Simulation summary

HI adsorbed on the mixed aluminum/rhodium-terminated (110) face of RhAl already covered with 4.9 iodine atoms per square nanometer, 1.01 nm² of surface per periodic cell
functional: r²SCAN+rVV10//rev-vdW-DF2
remark: the same calculation in rev-vdW-DF2 missed its lab check on clean surfaces; an adsorbed state may be short-lived; it binds differently on the clean surface
E_ads − E_ads(clean surface), positive if weaker: 0.41 eV

surface reaction SiH3N(CH3)2(ad) → N(CH3)2(ad) + SiH3(ad) on Si-terminated TaSi2(10-12) after deposition of 11.8 Si atoms/nm², 1.53 nm² of surface per periodic cell
functional: harmonic transition-state theory on rev-vdW-DF2
remark: this method missed its lab check on clean surfaces' barriers
log10 of the forward rate constant in s⁻¹ at 200 °C: 7.1
log10 of the forward rate constant in s⁻¹ at 300 °C: 8.0
log10 of the forward rate constant in s⁻¹ at 400 °C: 8.7
log10 of the reverse rate constant in s⁻¹ at 300 °C, per site at unit coverages: 0.6
log10 of the reactive sticking probability at 300 °C: -1.0

AlN (aluminium nitride), Cd_Al, charge 0, spin 1/2, about C3v symmetry, nucleus: N with 3 Al at 1.83 to 1.87 Å and 1 Cd at 2.12 Å, 3.49 Å from the atom with the most spin, mean of 3 alike
functional: r²SCAN on HSE06 geometries
C_Q(¹⁴N): 1.20 MHz
Voronoi spin population of the atom: 0.063 electrons

bare InP(110), etch step *PH2 + *PH → *P + PH3(g) (PH3 forming from PH2 and a neighbouring PH; once the site has reacted with 3 HBr), 1.47 nm² cell
functional: r²SCAN+rVV10
remark: the reference surface relaxed to a lower form; the saddle covers only a later part of the step
q_TS(H) of the reacting atom (Bader): 0.08 e

bare Ta(110) surface, C atom (in C5H5Ru; bonded to H, 2 C and Ru; one of 5 alike) of the adsorbed product of the step RuCp2 → Ru(C5H5)* + C5H5*, areal coverage of 0.81 per square nanometer
functional: r²SCAN ΔSCF on r²SCAN+rVV10 geometries
remark: not checked against measurements; the product may have lower forms
work-function-corrected C 1s BE shift (adsorbate-free surface Φ added) relative to C bonded to H, 2 C and Ru in gas-phase Ru(C5H5)2: -0.95 eV
initial-state part of the C 1s shift (relative to C bonded to H, 2 C and Ru in gaseous RuCp2, after adding the adsorbate-free surface's work function): 1.19 eV
final-state (screening) part of the C 1s shift (relative to C bonded to H, 2 C and Ru in gaseous RuCp2, after adding the adsorbate-free surface's work function): -2.14 eV

Ga2O3 (gallium sesquioxide) (#167), corundum phase, under uniaxial tensile stress in the [2-1-10] direction
functional: DFT-r2SCAN
remark: past the first instability in r2SCAN
volume strain ε_V in tension at ε = 11.6%: 5.8 %
volume strain ε_V in tension at ε = 12.1%: 6.0 %
volume strain ε_V in tension at ε = 12.5%: 6.3 %
volume strain ε_V in tension at ε = 13.1%: 6.7 %
volume strain ε_V in tension at ε = 13.8%: 7.1 %
volume strain ε_V in tension at ε = 15%: 7.9 %

monoclinic hafnium(IV) oxide, Ti_Hf-F_O complex, charge 0, spin 1/2, on the O site with 3 Hf at a mean 2.08 Å, about C1 symmetry, nucleus: F with 2 Hf at 2.12 to 2.24 Å and 1 Ti at 2.21 Å, part of the defect, 2.21 Å from the atom with the most spin
functional: PBEsol on HSE06 geometries
remark: in a test radical the isotropic part was over 25% off the all-electron value
a_iso(¹⁹F): -4.47 MHz
anisotropic ¹⁹F hyperfine constant b (A∥ = a + 2b): 14.1 MHz

4H-carborundum (#186), Vac_C-P_Si complex, quasi-cubic (k) C and Si sites, total magnetic moment 0 μ_B for q = +1 and 1 μ_B for q = 0, metastable configuration for q = +1
functional: r²SCAN + one-dimensional multiphonon theory with HSE06 coupling
remark: the carrier changes its orbital on the way; from an extrapolated curve; other routes probably dominate; such values missed their lab check badly, and real capture can be far faster
direct multiphonon electron capture cross-section at 300 K, charge state +1: 8e-17 cm²

*CH2C(O)CHC(CH)O + *O → *CHC(O)CHC(CH)O + *OH on Ir(100)
functional: RPBE//rev-vdW-DF2
activation energy relative to the separately adsorbed reactants: 1.26 eV

diffusion of the pair of substitutional Cl and a vacancy on Si sites along the Σ5 (310)[001] symmetric tilt grain boundary in fluorite NiSi2
functional: RPBE
remark: not checked against measurements; a lower path may exist
energy barrier to migration along [001]: 1.56 eV
energy barrier to migration along [1-30]: 2.03 eV
lowest activation energy for migration along the boundary minus that in the bulk: 0.01 eV
migration barrier in the easiest direction minus the bulk's, plus the segregation energy: -0.98 eV

alpha-aluminum(III) oxide, Vac_O-Ga_Al complex, charge +1, spin 1/2, about C1 symmetry, nucleus: Al with 5 O at 1.83 to 1.94 Å, 3.3 Å from the atom with the most spin
functional: r²SCAN on HSE06 geometries
remark: this charge is never the stable one
²⁷Al C_Q: 7.86 MHz
Voronoi spin population of the atom: 0.145 electrons

hexagonal lanthanum sesquioxide (#164), C_O, spin-polarized, total moment 0 μB at charge state +6 and 1 μB at charge state +5, not the lowest-energy structure but a metastable one at charge state +6
functional: DD-r²SCAN
remark: one charge is never the lowest (negative U); an unsure charge correction; the host also self-traps holes; such barriers missed their lab check, and real ones can be far lower
classical activation energy for hole capture at charge +5, from the CC diagram: 0.10 eV
Marcus barrier for hole capture in charge state +5: 0.19 eV

breaking of the Si-N bond by HF2⁻(aq) in SiN_x modeled as the cluster Si(OH)3-NH2, +1 explicit H2O, [etchant] = 1 M, associative route
functional: ωB97M-V/C-PCM//B3LYP-D4
remark: this method missed its lab check; with so few waters the separated reactants lie too high, so the etchant seems too reactive
ΔG of the product complex vs. separated reactants (25 °C): -44.7 kJ mol⁻¹

a-Ta2O5 with OH coverage of 4.7 nm⁻², S atom (bonded to H and C, and to Ta of the surface) of intact adsorbed EtSH, areal coverage of 0.79 per square nanometer
functional: PBEsol ΔSCF on r²SCAN+rVV10 geometries
remark: its lab check passed, but had no case like this; one small patch, and a learned potential made the glass; the surface is metastable, as it has a lower form
binding energy E_b of the sulfur 2p3/2 level with respect to the vacuum level of the surface without adsorbates (calibrated to one measured line): 168.49 eV

gas-phase abstraction Ru(η4-C4H6)(η6-C6H5Et) + NH2 → Ru(cyclo[C(CH2CH2)CHCHCHCHCH])(CH2CHCHCH2) + NH3, PhEt: ethylbenzene
functional: transition-state theory with Eckart tunneling on ωB97M-V//ωB97X-D3(BJ)
remark: not checked against measurements
log10 per-collision reaction probability (HPL, 100 °C): -8.4
log10 per-collision reaction probability (HPL, 200 °C): -7.8
log10 per-collision reaction probability (HPL, 300 °C): -7.3
log10 per-collision reaction probability (HPL, 400 °C): -6.9

HfZrO4 (hafnium zirconate) (#7), Fe_Hf, total spin moment of 6 μB in the 0 charge state and 5 μB in the -1 charge state
functional: DFT-r2SCAN
remark: the same atoms are lower as another defect; the spin is unsure; such energies were too low in their lab check
vertical photoluminescence energy for electron capture at charge 0: 3.24 eV